With LAK on r2SCAN geometries, we obtain for a Ga atom (neighbours O at 1.79, 1.80, 1.89 and 1.91 Å; nearest metal In at 2.80 Å; 2.71 Å from the defect) at an O vacancy (charge +2; the missing O was bonded to 3 Ga; nearest metals Ga at 2.4 Å, Ga at 2.7 Å, Ga at 2.9 Å, Ga at 3.3 Å and Ga at 3.5 Å) in amorphous In-Ga-Zn-O (In:Ga:Zn = 1:4:1) (remark: such values missed their lab check; a learned potential made the glass) a ⁷¹Ga QCC (C_Q) of -23.6 MHz and an EFG asymmetry parameter η of 0.43.
With DFT (r2SCAN), we obtain for a Ga atom (bonded to 4 O; to 5 O without the defect; 2.03 Å from the defect) at an O vacancy (charge +2; the missing O was bonded to 3 Ga; nearest metals Ga at 1.9 Å, Ga at 1.9 Å, Ga at 2.0 Å, Ga at 3.1 Å and Ga at 3.2 Å) in Ga$_2$O$_3$ (amorphous) (remark: such values missed their lab check; a learned potential made the glass) a ⁷¹Ga QCC (C_Q) of 16.8 MHz and an EFG asymmetry parameter η of 0.55.
Calculations on a Ga atom (bonded to 4 O; 2.41 Å from the defect) at interstitial H (charge -1; as a hydroxyl; nearest metals Ga at 2.4 Å, Zn at 2.4 Å, In at 2.7 Å, Ga at 3.0 Å and Ga at 3.0 Å) in amorphous In-Ga-Zn-O (In:Ga:Zn = 1:3:2) with DFT (r2SCAN) (remark: such values missed their lab check; a learned potential made the glass; metals trap two of the electrons, and in HSE06 such forms are almost never as stable as charge +1) yield a ⁷¹Ga QCC (C_Q) of 14.0 MHz and an EFG asymmetry parameter η of 0.45.
Calculations on a Ga atom (bonded to 4 O; 3.84 Å from the defect) at an O vacancy (charge +2; the missing O was bonded to 4 In; nearest metals In at 2.3 Å, In at 2.4 Å, In at 2.5 Å, In at 2.6 Å and Ga at 3.5 Å) in amorphous In-Ga-Zn oxide (In:Ga:Zn = 3:1:2) with DFT (r2SCAN) (remark: such values missed their lab check; a learned potential made the glass) yield a ⁷¹Ga QCC (C_Q) of 16.6 MHz and an EFG asymmetry parameter η of 0.27.